HfO2 (Pca2₁), (101) film, equibiaxial strain -3% (tensile positive) by r2SCAN+rVV10 -> mean Born effective charge on Hf atoms 5.20 e, mean Born effective charge on O atoms -2.60 e